DFT results

When ordered CdGe<sub>0.5</sub>Si<sub>0.5</sub>As<sub>2</sub> in I-4 is calculated with r²SCAN+rVV10, the calculated bandgap energy is 0.65 eV. We ran r²SCAN, averaged at 300 K on Sb2O3 in Pnma and found that its avg. m<sub>h</sub>* is 0.96 m0. We ran r2SCAN on CsPd<sub>2</sub>P<sub>2</sub> in P4/mmm and found that its calculated density is 5.54 g/cm³, its atomization energy per atom is 3.63 eV per atom and its electronic DOS g(E<sub>F</sub>) is 0.62 per eV per atom. We ran r²SCAN+rVV10 on CsHgI<sub>3</sub> in Pmm2 and found that its calculated density is 5.55 g/cm³, its E<sub>hull</sub> (compound itself excluded from the hull) is 2 meV atom⁻¹ and its atomization energy per atom is 2.11 eV per atom. We ran r2SCAN on Hf<sub>3</sub>CdB<sub>4</sub> in P-6m2 and found that its calculated density is 11.15 g/cm³, its E<sub>hull</sub> (compound itself excluded from the hull) is 23 meV atom⁻¹, its atomization energy per atom is 6.42 eV per atom and its electronic DOS g(E<sub>F</sub>) is 0.22 per eV per atom. We ran PBEsol on NdRe<sub>4</sub>Si<sub>2</sub> in Cmmm (remark: 4f moments left out) and found that its net magnetization is 0.00 Bohr magnetons per atom. When HfCuGeAs in P4/nmm is calculated with r²SCAN+rVV10, the formation energy per atom is -0.58 eV per atom. When Na<sub>2</sub>CO<sub>3</sub> in Cc is calculated with PBEsol, of the electrons alone, the refraction index is 1.540 and the birefringence is 0.155. As measured, Na2CO3 (phase not stated) has a refractive index of 1.535 (single listed value). When LiZn<sub>2</sub>Al in P-3m1 is calculated with r2SCAN, the r2SCAN square-wire resistivity ρ (w = 8 nm, T = 300 K) is 16.1 μΩ cm. We ran r2SCAN on Rh<sub>2</sub>Sn in Pnma and found that its calculated density is 11.40 g/cm³, its E<sub>hull</sub> (compound itself excluded from the hull) is -11 meV atom⁻¹, its atomization energy per atom is 5.05 eV per atom and its electronic DOS g(E<sub>F</sub>) is 0.54 per eV per atom. When K<sub>3</sub>NbWO<sub>7</sub> in P2<sub>1</sub>/m is calculated with HSE06, the calculated minimum direct band gap is 3.01 eV. We ran r2SCAN on YCoBN in P4/nmm and found that its intrinsic resistivity at 300 K is 17.4 μΩ cm.